Simulation summary

| Crystal | Space group | System | Method | Remark | Magnetization M [μ_B/atom] |
|---|---|---|---|---|---|
| CuScTi | #189 | - | r2SCAN+rVV10 | - | 0.36 |
| F<sub>6</sub>NbV | #225 | - | r²SCAN | not the ground state | 0.25 |
| CoPrSi | #129 | - | HSE | doubtful: the cells may be in different spin or electronic states, so their differences needn't come from the stated change | 0.80 |
| ErZrCo2 | Fm-3m | -1.5% biaxial strain in the (110) plane | r²SCAN | - | 1.06 |
| Co<sub>4</sub>HfSc<sub>3</sub> | #47 | (001) plane strained biaxially by -1.5% | BEEF-vdW | - | 0.18 |
| Br<sub>6</sub>OsTl | #166 | - | MS2 | - | 0.00 |
| Gd<sub>2</sub>MoO<sub>6</sub> | #121 | at 8 GPa | GGA-PBEsol | - | 1.56 |
| MnSe | #164 | (0001) plane strained biaxially by +2% | HSE | - | 0.00 |
| Fe7Si2O12 | C2/c | - | GGA-PBEsol | - | 1.43 |
| LaIrSbO6 | P-31c | - | PBEsol+SOC | - | 0.02 |
| CoPt2Ni8 | C2/m | +1% biaxial strain in the (010) plane, other dimensions held | HISS | - | 0.92 |
| MnFeCo2As2 | Pmc21 | - | GGA-PBEsol | - | 0.88 |